[PET-OMAD-S (machine-learned potential)] C15 TaV2 (Fd-3m), +1% biaxial strain in the (001) plane: elastic strain energy = 1.987 meV atom⁻¹, avg. in-plane stress (+ = tension) = 2.153 GPa
[PET-OMAD-S (machine-learned potential)] rock-salt SrS (Fm-3m), +3.6% uniaxial strain along [111]: elastic strain energy = 6.771 meV atom⁻¹, σ (uniaxial, tension positive) = 2.365 GPa